Relaxed structures from a DFT study of a Si dangling bond (backed by three C) near the interface of nitrided SiO2 on the polar faces of 4H-SiC

They can include metastable forms and reference structures, such as a clean host or a free molecule. Learned potentials proposed many of the starting structures, and made any amorphous part.

A reaction's end (C83H4N13O62Si122, charge -1), relaxed in r2SCAN:
284
Lattice="11.0972 0 0 -0.4268 11.089 0 -0.4669 -0.38 26.8402" pbc="T T T"
C 7.977 0.702 0.549
C 2.018 2.059 0.719
C 3.277 7.289 0.702
C 0.199 7.948 0.693
C 10.12 2.941 0.802
C 6.332 6.516 0.763
N 4.997 1.377 0.928
C 1.206 5.058 0.868
N 8.367 8.786 0.892
N 5.397 9.565 0.871
N 2.442 10.249 0.946
N 10.535 10.971 0.902
N 7.086 3.608 0.976
N 4.185 4.284 0.977
N 9.241 5.824 1.01
Si 9.721 1.135 1.316
Si 5.019 7.853 1.291
Si 1.986 8.551 1.342
Si 10.038 9.289 1.305
Si 7.095 10.007 1.264
Si 1.569 0.324 1.369
Si 6.672 1.902 1.36
Si 3.75 2.588 1.371
Si 0.755 3.333 1.433
Si 8.768 4.136 1.44
Si 5.834 4.776 1.444
Si 2.936 5.514 1.434
Si 8.041 7.076 1.413
Si 4.131 10.757 1.37
Si -0.167 6.25 1.474
C 9.676 1.133 3.217
C 6.703 1.855 3.247
C 4.986 7.772 3.204
C 1.985 8.496 3.235
C 10.119 9.238 3.215
C 7.122 10.028 3.19
C 1.571 0.377 3.254
C 3.705 2.59 3.263
C 0.738 3.333 3.297
C 8.824 4.087 3.303
C 5.848 4.827 3.307
C 2.875 5.563 3.298
C -0.126 6.286 3.321
C 7.973 7.056 3.284
C 4.135 10.732 3.254
Si 6.27 0.139 3.887
Si 3.28 0.868 3.901
Si 0.293 1.603 3.893
Si 8.4 2.351 3.898
Si 5.419 3.088 3.908
Si 2.447 3.827 3.922
Si 10.54 4.56 3.932
Si 7.55 5.327 3.931
Si 4.576 6.061 3.915
Si 1.584 6.785 3.917
Si 9.684 7.537 3.914
Si 6.693 8.296 3.869
Si 3.704 9.005 3.874
Si 0.715 9.737 3.883
Si 8.831 10.486 3.855
C 6.271 0.135 5.784
C 3.285 0.871 5.791
C 0.295 1.605 5.781
C 8.407 2.348 5.787
C 5.427 3.09 5.792
C 2.442 3.832 5.8
C 10.543 4.567 5.807
C 7.552 5.321 5.806
C 4.575 6.06 5.798
C 1.582 6.788 5.802
C 9.684 7.535 5.796
C 6.69 8.28 5.773
C 3.706 9.001 5.777
C 0.722 9.734 5.776
C 8.831 10.477 5.758
Si 1.576 0.368 6.408
Si 9.685 1.107 6.403
Si 6.702 1.857 6.424
Si 3.722 2.598 6.421
Si 0.73 3.333 6.418
Si 8.827 4.081 6.418
Si 5.847 4.82 6.432
Si 2.871 5.561 6.425
Si -0.133 6.302 6.421
Si 7.974 7.047 6.426
Si 4.99 7.782 6.428
Si 2.003 8.511 6.431
Si 10.114 9.256 6.42
Si 7.123 9.996 6.416
Si 4.136 10.726 6.423
C 1.58 0.363 8.283
C 9.686 1.102 8.277
C 6.703 1.859 8.306
C 3.729 2.601 8.294
C 0.732 3.334 8.292
C 8.822 4.085 8.285
C 5.845 4.816 8.314
C 2.874 5.56 8.299
C -0.136 6.307 8.293
C 7.978 7.041 8.31
C 4.989 7.775 8.313
C 2.002 8.509 8.321
C 10.118 9.257 8.308
C 7.124 9.992 8.304
C 4.136 10.725 8.315
Si -0.12 -0.108 8.946
Si 7.981 0.628 8.946
Si 2.031 2.076 8.899
Si 10.089 2.835 8.877
Si 1.16 5.093 8.901
Si 9.264 5.803 8.944
Si 8.411 8.767 8.948
Si 4.996 1.366 8.95
Si 7.126 3.585 8.953
Si 4.141 4.325 8.959
Si 6.271 6.543 8.954
Si 3.284 7.279 8.969
Si 0.292 8.021 8.967
Si 5.418 9.492 8.961
Si 2.425 10.231 8.965
C 10.084 2.834 10.722
C -0.112 -0.099 10.847
C 7.986 0.632 10.834
C 4.991 1.368 10.835
C 2.042 2.066 10.756
C 7.133 3.584 10.844
C 1.162 5.104 10.758
C 9.268 5.799 10.838
C 6.276 6.538 10.838
C 8.418 8.771 10.829
C 4.143 4.328 10.862
C 3.275 7.269 10.867
C 0.285 8.017 10.873
C 5.414 9.482 10.855
C 2.417 10.226 10.866
Si 0.729 3.332 11.164
Si 9.704 1.142 11.45
Si 1.588 0.391 11.518
Si 6.694 1.854 11.489
Si 3.704 2.598 11.476
Si 8.861 4.063 11.452
Si 5.865 4.818 11.492
Si 2.841 5.542 11.503
Si -0.125 6.276 11.503
Si 7.985 7.048 11.461
Si 4.986 7.741 11.507
Si 1.994 8.497 11.527
Si 10.117 9.276 11.491
Si 7.131 9.994 11.465
Si 4.132 10.732 11.47
C 0.731 3.328 12.887
C 9.726 1.176 13.343
C 7.981 7.067 13.31
C 7.163 10.001 13.319
C 4.098 10.739 13.324
C 6.673 1.834 13.356
C 3.684 2.617 13.381
C 8.895 4.049 13.364
C 5.902 4.818 13.401
C 2.816 5.501 13.438
C 4.96 7.679 13.393
C 1.999 8.493 13.41
C 10.121 9.311 13.398
C 1.586 0.419 13.509
C -0.13 6.255 13.453
Si 0.351 1.839 13.91
Si 8.388 2.353 13.934
Si 2.21 3.739 13.9
Si -0.382 4.384 13.907
Si 7.657 5.344 13.924
Si 8.81 10.557 13.947
Si 3.334 0.893 14.009
Si 5.433 3.108 13.997
Si 4.551 5.958 14.046
Si 9.654 7.583 13.957
Si 6.627 8.323 14.047
Si 3.787 9.013 14.004
Si 6.221 -0.011 14.053
Si 1.568 6.746 14.091
Si 0.728 9.736 14.083
H 5.449 9.511 14.806
C 0.73 3.303 15.205
O 7.942 5.44 15.549
H 6.81 8.094 15.497
O 3.651 0.977 15.64
O 8.425 2.222 15.582
O 3.446 8.942 15.608
O 8.553 10.758 15.589
O 4.539 5.704 15.7
N 9.5 7.767 15.679
N 6.322 0.475 15.767
N 5.355 3.129 15.766
N 0.709 9.436 15.845
N 1.607 6.792 15.882
Si 7.944 0.794 16.213
Si 5.059 1.494 16.315
H 0.713 3.279 16.294
Si 2.095 8.435 16.314
Si 8.972 6.315 16.433
Si 4.988 4.519 16.731
O 10.339 5.436 16.73
Si 10.45 8.774 16.71
Si 0.588 6.259 17.19
O 6.098 5.184 17.73
O 0.002 7.685 17.748
O 7.985 0.903 17.802
O 3.888 3.963 17.843
O 8.219 6.767 17.766
O 9.731 9.686 17.849
O 4.889 1.552 17.937
O 2.547 8.418 17.851
Si 6.863 6.358 18.523
O 1.144 5.666 18.625
O 5.953 7.692 18.692
O 0.273 0.648 18.835
Si 3.976 2.623 18.762
O 2.497 2.012 18.994
Si 9.997 10.471 19.227
Si 7.633 0.402 19.282
O 6.035 10.359 19.32
Si 2.457 8.864 19.376
O 2.072 10.437 19.406
Si 1.711 0.752 19.581
Si 5.533 8.857 19.733
O 9.002 -0.233 19.831
O 7.416 5.824 19.945
Si 0.67 6.391 20.033
O 3.945 8.795 19.998
O 10.127 6.235 20.136
O 1.428 7.846 20.13
O 7.399 1.741 20.159
O 4.606 2.844 20.232
O -0.385 9.807 20.568
Si 8.787 5.536 20.755
O 8.912 3.906 20.878
O 6.222 8.464 21.139
O 1.391 0.877 21.183
Si 7.909 2.719 21.354
O 1.175 5.653 21.397
Si 5.113 2.629 21.745
Si 0.195 10.676 21.831
O 6.537 3.388 21.925
O 5.414 1.081 22.152
O 8.554 6.149 22.226
O 7.568 10.442 22.18
O 8.649 1.847 22.51
Si 6.583 9.214 22.505
O 10.51 0.034 22.784
O 3.975 3.127 22.766
O 1.254 9.912 22.798
Si 8.958 0.335 23.011
Si 1.277 5.786 22.998
O 5.28 9.812 23.247
O 2.33 6.927 23.448
Si 5.263 0.245 23.53
Si 7.711 6.619 23.497
O 7.31 8.171 23.459
O 1.817 4.38 23.557
O 6.381 5.71 23.672
O -0.115 6.131 23.736
O 3.704 0.238 23.878
Si 3.17 3.668 24.046
Si 2.023 10.365 24.158
O 8.618 0.018 24.581
O 4.575 7.324 24.696
O 6.132 0.868 24.771
O 4.183 4.688 24.791
Si 5.282 5.868 24.836
O 8.62 6.544 24.812
Si 2.977 7.53 24.793
O 2.561 9.066 24.931
O 1.49 0.136 25.125
O 2.634 2.539 25.074
Si 10.11 6.055 25.098
O -0.066 2.164 25.211
O 8.255 2.372 25.354
Si 7.589 0.867 25.518
O 9.964 4.471 25.461
Si 1.41 1.656 25.686
Si 9.72 2.914 25.826
O 2.514 6.709 26.123
O -0.3 7.147 26.121
O 6.119 5.87 26.211
H 0.784 4.685 26.617

A reaction's end (C83H4N13O62Si122, charge -1), relaxed in r2SCAN:
284
Lattice="11.0972 0 0 -0.4268 11.089 0 -0.4669 -0.38 26.8402" pbc="T T T"
C 7.984 0.7 0.538
C 2.025 2.057 0.709
C 3.284 7.288 0.691
C 0.206 7.946 0.682
C 10.128 2.937 0.792
C 6.337 6.514 0.752
N 5.002 1.375 0.918
C 1.213 5.056 0.859
N 8.372 8.784 0.882
N 5.402 9.564 0.861
N 2.446 10.247 0.935
N 10.541 10.968 0.891
N 7.092 3.606 0.964
N 4.19 4.282 0.967
N 9.247 5.822 1
Si 9.726 1.133 1.306
Si 6.678 1.9 1.348
Si 5.024 7.851 1.281
Si 1.991 8.549 1.331
Si 10.043 9.286 1.294
Si 7.101 10.005 1.253
Si 1.574 0.322 1.359
Si 3.755 2.586 1.361
Si 0.762 3.33 1.423
Si 8.774 4.134 1.428
Si 5.839 4.775 1.433
Si 2.941 5.513 1.424
Si 8.046 7.074 1.402
Si 4.136 10.756 1.36
Si -0.162 6.248 1.463
C 1.574 0.376 3.244
C 9.68 1.131 3.208
C 6.706 1.854 3.237
C 4.989 7.771 3.194
C 1.988 8.495 3.225
C 10.122 9.237 3.204
C 7.125 10.027 3.179
C 4.138 10.731 3.244
C 3.709 2.589 3.254
C 0.742 3.331 3.287
C 8.827 4.086 3.292
C 5.852 4.826 3.296
C 2.879 5.562 3.289
C -0.123 6.285 3.311
C 7.976 7.055 3.273
Si 8.833 10.484 3.845
Si 6.272 0.138 3.877
Si 3.283 0.867 3.891
Si 0.296 1.602 3.883
Si 8.403 2.35 3.888
Si 5.423 3.087 3.898
Si 2.45 3.826 3.911
Si 10.543 4.559 3.92
Si 7.553 5.326 3.92
Si 4.579 6.061 3.904
Si 1.587 6.785 3.907
Si 9.686 7.536 3.904
Si 6.695 8.295 3.859
Si 3.706 9.004 3.864
Si 0.717 9.736 3.872
C 8.831 10.477 5.748
C 6.271 0.136 5.775
C 3.285 0.871 5.782
C 0.295 1.605 5.771
C 8.407 2.348 5.777
C 5.427 3.092 5.782
C 2.443 3.832 5.79
C 10.544 4.567 5.795
C 7.553 5.322 5.797
C 4.576 6.061 5.787
C 1.583 6.789 5.792
C 9.683 7.535 5.787
C 6.69 8.28 5.764
C 3.706 9.002 5.767
C 0.721 9.734 5.766
Si 1.576 0.368 6.398
Si 9.685 1.107 6.393
Si 6.702 1.857 6.415
Si 3.723 2.598 6.411
Si 0.731 3.333 6.407
Si 8.828 4.081 6.405
Si 5.847 4.823 6.422
Si 2.871 5.561 6.414
Si -0.133 6.302 6.41
Si 7.973 7.048 6.419
Si 4.99 7.782 6.419
Si 2.002 8.512 6.421
Si 10.111 9.256 6.411
Si 7.123 9.996 6.407
Si 4.137 10.727 6.413
C 1.578 0.364 8.274
C 9.684 1.103 8.266
C 6.7 1.861 8.299
C 3.728 2.602 8.285
C 0.731 3.335 8.282
C 8.821 4.087 8.271
C 5.842 4.822 8.305
C 2.872 5.56 8.287
C -0.138 6.308 8.28
C 7.975 7.044 8.305
C 4.987 7.777 8.304
C 1.999 8.511 8.312
C 10.112 9.259 8.3
C 7.121 9.993 8.295
C 4.134 10.725 8.305
Si -0.123 -0.107 8.936
Si 7.98 0.628 8.937
Si 4.992 1.365 8.941
Si 2.029 2.078 8.888
Si 10.087 2.836 8.867
Si 7.125 3.592 8.937
Si 4.139 4.327 8.949
Si 1.158 5.095 8.89
Si 9.261 5.804 8.935
Si 8.404 8.771 8.947
Si 6.266 6.548 8.951
Si 3.281 7.279 8.958
Si 0.285 8.021 8.951
Si 5.416 9.493 8.954
Si 2.425 10.234 8.956
C 2.039 2.067 10.746
C 10.08 2.834 10.712
C 1.158 5.104 10.746
C -0.116 -0.098 10.838
C 7.981 0.633 10.823
C 4.987 1.366 10.832
C 7.131 3.599 10.825
C 9.264 5.8 10.824
C 6.268 6.547 10.837
C 8.406 8.78 10.832
C 5.407 9.484 10.847
C 4.141 4.329 10.854
C 3.271 7.271 10.851
C 0.27 8.017 10.854
C 2.417 10.229 10.863
Si 0.725 3.334 11.153
Si 9.698 1.142 11.441
Si 6.698 1.873 11.444
Si 8.859 4.067 11.439
Si 1.583 0.392 11.506
Si 3.7 2.601 11.465
Si 5.861 4.83 11.484
Si 2.839 5.545 11.49
Si -0.133 6.274 11.487
Si 7.976 7.055 11.467
Si 4.986 7.754 11.522
Si 1.977 8.491 11.488
Si 10.105 9.278 11.482
Si 7.111 9.991 11.487
Si 4.138 10.722 11.47
C 0.729 3.325 12.876
C 9.721 1.171 13.338
C 6.677 1.893 13.31
C 7.995 7.055 13.303
C 7.106 10.019 13.343
C 3.683 2.611 13.373
C 8.894 4.048 13.354
C 5.897 4.841 13.395
C 2.816 5.501 13.426
C -0.133 6.25 13.438
C 4.943 7.72 13.402
C 1.95 8.487 13.37
C 10.1 9.311 13.387
C 4.132 10.71 13.359
C 1.587 0.416 13.499
Si 6.265 0.153 13.941
Si 0.349 1.837 13.9
Si 8.402 2.36 13.931
Si 2.207 3.738 13.889
Si -0.383 4.383 13.896
Si 7.662 5.349 13.925
Si 9.653 7.576 13.948
Si 3.681 8.968 13.922
Si 8.781 10.549 13.945
Si 3.335 0.885 14.013
Si 5.42 3.139 13.985
Si 4.545 5.988 14.049
Si 1.557 6.731 14.076
Si 0.701 9.741 14.072
Si 6.677 8.258 14.245
C 0.729 3.3 15.194
O 7.966 5.411 15.547
O 3.45 8.938 15.545
O 3.644 0.98 15.642
O 8.394 2.191 15.576
O 8.577 10.747 15.592
N 6.309 0.437 15.681
O 4.521 5.686 15.694
N 9.523 7.756 15.669
N 5.373 3.121 15.75
N 0.715 9.436 15.83
N 1.615 6.797 15.863
Si 7.928 0.746 16.194
Si 5.07 1.482 16.286
H 0.712 3.278 16.284
Si 2.107 8.438 16.292
Si 8.984 6.308 16.421
Si 5.006 4.516 16.721
O 10.358 5.433 16.713
Si 10.455 8.77 16.702
Si 0.6 6.261 17.177
H 4.757 9.604 17.218
O 6.114 5.191 17.712
O 0.017 7.686 17.739
H 4.635 10.126 17.727
O 7.903 0.833 17.783
O 3.919 3.948 17.836
O 8.257 6.748 17.769
O 2.555 8.412 17.828
O 9.729 9.676 17.845
O 4.933 1.541 17.913
Si 6.896 6.348 18.517
O 1.16 5.663 18.609
O 6.014 7.692 18.721
O 0.354 0.612 18.78
Si 4.023 2.61 18.753
O 2.55 1.994 18.991
Si 10.041 10.476 19.205
Si 7.664 0.411 19.311
Si 2.497 8.844 19.364
O 2.142 10.422 19.421
O 6.109 10.347 19.485
Si 1.765 0.731 19.569
O 9.083 -0.132 19.823
Si 5.573 8.828 19.78
O 7.443 5.782 19.93
Si 0.691 6.385 20.02
O 3.977 8.749 19.997
O 7.43 1.782 20.138
O 10.149 6.236 20.132
O 1.456 7.836 20.114
O 4.656 2.837 20.219
O -0.357 9.798 20.547
Si 8.81 5.541 20.758
O 8.953 3.916 20.922
O 1.406 0.869 21.162
O 6.218 8.391 21.198
Si 7.936 2.728 21.361
O 1.196 5.646 21.384
Si 5.143 2.63 21.74
Si 0.213 10.667 21.815
O 6.563 3.392 21.935
O 5.444 1.083 22.148
O 8.561 6.194 22.21
O 7.602 10.403 22.155
O 8.658 1.824 22.502
Si 6.603 9.195 22.526
O 3.99 3.123 22.749
O 10.528 0.021 22.771
O 1.272 9.907 22.784
Si 8.973 0.312 22.993
Si 1.292 5.78 22.985
O 5.308 9.821 23.256
O 2.339 6.923 23.439
Si 5.28 0.251 23.526
O 1.833 4.374 23.544
Si 7.724 6.625 23.499
O 7.328 8.179 23.512
O 6.394 5.712 23.659
O -0.102 6.121 23.723
O 3.718 0.238 23.858
Si 3.186 3.662 24.032
Si 2.04 10.363 24.143
O 8.616 0.004 24.562
O 4.585 7.319 24.684
O 6.137 0.88 24.772
O 4.198 4.682 24.777
Si 5.294 5.865 24.823
O 8.634 6.515 24.81
Si 2.988 7.527 24.782
O 2.579 9.065 24.918
O 1.507 0.131 25.114
O 2.648 2.534 25.061
Si 10.128 6.043 25.088
O -0.054 2.152 25.201
O 8.272 2.364 25.34
Si 7.599 0.863 25.506
O 9.99 4.461 25.454
Si 1.424 1.65 25.674
Si 9.736 2.905 25.816
O 2.523 6.707 26.112
O -0.288 7.142 26.11
O 6.127 5.868 26.2
H 0.792 4.682 26.61

A reaction's end (C83H4N13O62Si122, charge -1), relaxed in HSE06:
284
Lattice="11.0972 0 0 -0.4268 11.089 0 -0.4669 -0.38 26.8402" pbc="T T T"
C 7.981 0.701 0.564
C 2.024 2.061 0.734
C 3.28 7.292 0.711
C 0.196 7.944 0.7
C 10.123 2.939 0.823
C 6.328 6.518 0.771
C 1.207 5.059 0.887
N 8.367 8.785 0.914
N 5.399 9.565 0.895
N 10.538 10.969 0.922
N 5 1.376 0.951
N 7.088 3.607 0.997
N 4.187 4.283 0.999
N 9.24 5.823 1.033
N 2.443 10.248 0.966
Si 9.723 1.132 1.334
Si 5.019 7.854 1.314
Si 10.039 9.286 1.323
Si 7.097 10.006 1.284
Si 1.571 0.323 1.385
Si 6.675 1.901 1.377
Si 3.754 2.588 1.391
Si 2.939 5.516 1.45
Si 8.039 7.076 1.43
Si 1.984 8.549 1.357
Si 4.133 10.757 1.393
Si 0.759 3.332 1.45
Si 8.768 4.135 1.46
Si 5.835 4.777 1.462
Si -0.169 6.248 1.492
C 9.677 1.132 3.231
C 4.986 7.772 3.22
C 1.985 8.495 3.247
C 10.12 9.237 3.228
C 7.123 10.028 3.205
C 1.572 0.378 3.268
C 6.705 1.854 3.262
C 3.707 2.59 3.279
C 0.74 3.332 3.312
C 8.825 4.086 3.32
C 5.85 4.827 3.322
C 2.876 5.564 3.312
C -0.126 6.286 3.337
C 7.971 7.055 3.298
C 4.136 10.732 3.272
Si 6.271 0.138 3.901
Si 3.281 0.868 3.913
Si 0.294 1.603 3.905
Si 8.402 2.35 3.91
Si 5.421 3.088 3.919
Si 2.448 3.828 3.933
Si 10.541 4.559 3.943
Si 7.55 5.327 3.943
Si 4.577 6.062 3.927
Si 1.584 6.785 3.929
Si 9.683 7.537 3.926
Si 6.692 8.297 3.882
Si 3.703 9.004 3.886
Si 0.716 9.737 3.893
Si 8.832 10.485 3.866
C 6.271 0.135 5.793
C 3.285 0.871 5.8
C 0.295 1.604 5.789
C 8.407 2.348 5.795
C 5.427 3.09 5.8
C 2.443 3.832 5.809
C 10.543 4.566 5.816
C 7.552 5.321 5.815
C 4.575 6.06 5.807
C 1.583 6.788 5.81
C 9.683 7.535 5.804
C 6.689 8.28 5.782
C 3.705 9.001 5.786
C 0.722 9.733 5.783
C 8.831 10.476 5.765
Si 1.576 0.367 6.412
Si 9.685 1.106 6.408
Si 6.702 1.857 6.43
Si 3.723 2.598 6.426
Si 0.731 3.332 6.423
Si 8.827 4.081 6.422
Si 5.847 4.82 6.438
Si 2.871 5.561 6.43
Si -0.133 6.303 6.426
Si 7.974 7.047 6.432
Si 4.989 7.782 6.434
Si 2.002 8.51 6.437
Si 10.114 9.255 6.426
Si 7.124 9.996 6.422
Si 4.136 10.726 6.429
C 1.579 0.362 8.284
C 9.685 1.1 8.279
C 6.702 1.859 8.309
C 3.729 2.602 8.296
C 0.732 3.334 8.296
C 8.821 4.085 8.287
C 5.844 4.816 8.317
C 2.874 5.561 8.301
C -0.137 6.308 8.294
C 7.978 7.041 8.313
C 4.989 7.774 8.316
C 2.002 8.508 8.324
C 10.118 9.257 8.311
C 7.124 9.991 8.306
C 4.135 10.724 8.318
Si -0.121 -0.108 8.946
Si 7.981 0.628 8.946
Si 2.032 2.075 8.897
Si 10.088 2.834 8.874
Si 1.16 5.095 8.899
Si 9.263 5.802 8.944
Si 8.411 8.767 8.947
Si 4.996 1.366 8.95
Si 7.126 3.585 8.953
Si 4.14 4.325 8.96
Si 6.27 6.542 8.954
Si 3.283 7.278 8.97
Si 0.291 8.02 8.969
Si 5.417 9.492 8.961
Si 2.424 10.231 8.966
C 10.081 2.833 10.715
C -0.113 -0.099 10.843
C 7.984 0.632 10.83
C 4.99 1.369 10.831
C 2.042 2.064 10.751
C 7.133 3.584 10.841
C 1.161 5.106 10.753
C 9.268 5.798 10.834
C 6.275 6.538 10.835
C 8.417 8.772 10.825
C 4.142 4.328 10.86
C 3.274 7.269 10.864
C 0.284 8.017 10.871
C 5.411 9.481 10.852
C 2.415 10.225 10.863
Si 0.728 3.332 11.146
Si 9.702 1.141 11.443
Si 8.86 4.061 11.445
Si 1.587 0.391 11.514
Si 6.692 1.854 11.482
Si 3.703 2.598 11.469
Si 5.864 4.817 11.487
Si 2.84 5.541 11.498
Si -0.126 6.276 11.498
Si 7.985 7.047 11.452
Si 4.984 7.74 11.502
Si 1.994 8.497 11.522
Si 10.115 9.276 11.485
Si 7.128 9.995 11.457
Si 4.129 10.732 11.462
C 0.729 3.328 12.867
C 9.725 1.176 13.333
C 6.67 1.833 13.347
C 7.982 7.066 13.299
C 7.157 10 13.309
C 4.094 10.741 13.312
C 3.681 2.62 13.371
C 8.896 4.047 13.352
C 5.903 4.817 13.393
C 2.814 5.499 13.43
C -0.132 6.253 13.444
C 4.961 7.676 13.386
C 2 8.492 13.403
C 10.118 9.311 13.389
C 1.582 0.42 13.498
Si 0.349 1.841 13.889
Si 8.386 2.351 13.92
Si 2.205 3.738 13.881
Si -0.382 4.382 13.89
Si 7.659 5.343 13.911
Si 9.655 7.582 13.946
Si 8.805 10.558 13.936
Si 6.216 -0.008 14.038
Si 3.332 0.896 13.995
Si 5.43 3.107 13.988
Si 4.549 5.954 14.038
Si 6.632 8.317 14.026
Si 3.793 9.015 13.997
Si 1.566 6.745 14.081
Si 0.728 9.734 14.069
H 5.428 9.517 14.798
C 0.727 3.301 15.177
O 7.951 5.442 15.531
H 6.81 8.106 15.477
O 3.649 0.98 15.622
O 8.422 2.221 15.566
O 3.439 8.937 15.595
O 8.544 10.761 15.573
N 6.317 0.48 15.748
O 4.535 5.694 15.688
N 9.501 7.768 15.667
N 5.35 3.13 15.755
N 0.706 9.432 15.825
N 1.602 6.791 15.87
Si 7.938 0.796 16.193
Si 5.054 1.496 16.297
H 0.709 3.274 16.264
Si 2.086 8.433 16.293
Si 8.976 6.315 16.419
Si 4.989 4.516 16.723
O 10.34 5.437 16.715
Si 10.454 8.773 16.694
Si 0.584 6.261 17.179
O 6.098 5.188 17.716
O 8.216 6.763 17.747
O -0.002 7.683 17.732
O 7.975 0.903 17.781
O 3.9 3.96 17.843
O 2.528 8.429 17.831
O 9.756 9.692 17.837
O 4.883 1.549 17.917
Si 6.867 6.355 18.512
O 1.135 5.669 18.617
O 5.962 7.686 18.693
O 0.27 0.658 18.829
Si 3.975 2.614 18.751
O 2.495 2.007 18.971
Si 10.001 10.477 19.216
Si 7.63 0.393 19.256
O 6.033 10.353 19.294
Si 2.448 8.867 19.356
O 2.062 10.436 19.401
Si 1.708 0.755 19.569
Si 5.528 8.858 19.717
O 8.995 -0.246 19.799
O 7.426 5.82 19.929
Si 0.667 6.393 20.025
O 3.939 8.794 19.965
O 7.4 1.725 20.143
O 10.127 6.223 20.136
O 1.421 7.849 20.109
O 4.591 2.812 20.229
O -0.387 9.831 20.568
Si 8.788 5.519 20.745
O 8.908 3.89 20.853
O 6.2 8.486 21.134
O 1.395 0.893 21.169
Si 7.902 2.707 21.332
O 1.171 5.675 21.399
Si 5.111 2.62 21.739
Si 0.196 10.702 21.827
O 6.532 3.385 21.892
O 5.423 1.083 22.171
O 8.55 6.11 22.223
O 7.6 10.425 22.175
O 8.629 1.844 22.501
Si 6.597 9.214 22.497
O 10.516 0.07 22.778
O 3.984 3.126 22.766
O 1.251 9.945 22.8
Si 8.96 0.341 23.007
Si 1.277 5.785 22.999
O 5.317 9.823 23.264
O 7.322 8.151 23.427
Si 5.28 0.247 23.547
O 1.829 4.375 23.53
Si 7.718 6.603 23.491
O 2.321 6.922 23.465
O 6.387 5.704 23.693
O -0.106 6.113 23.758
O 3.722 0.225 23.892
Si 3.175 3.671 24.039
Si 2.025 10.374 24.162
O 8.616 0.025 24.575
O 4.569 7.324 24.684
O 6.14 0.872 24.791
O 4.18 4.693 24.785
Si 5.277 5.873 24.843
O 8.631 6.545 24.804
Si 2.974 7.532 24.8
O 2.544 9.064 24.925
O 1.504 0.15 25.134
O 2.634 2.552 25.075
Si 10.112 6.052 25.113
O -0.056 2.178 25.236
O 8.268 2.367 25.373
Si 7.598 0.867 25.529
O 9.96 4.475 25.49
Si 1.42 1.666 25.699
Si 9.727 2.916 25.85
O 2.535 6.727 26.145
O -0.31 7.141 26.146
O 6.09 5.885 26.229
H 0.779 4.685 26.638
